Calculated properties

Task: estimate the DD-r2SCANH with spin-orbit coupling result for Cs1 Ga1 Te2 (space group C2/c, no. 15).
Answer: excess of the least direct gap over the band gap by DD-r2SCANH 0.34 eV

Q: What does RPA, on RPBE's structures give for the (001) surface of Ru3PdAl4 (space group Pmmm)?
A: The adsorption energy of CO in the RPA is -1.86 eV.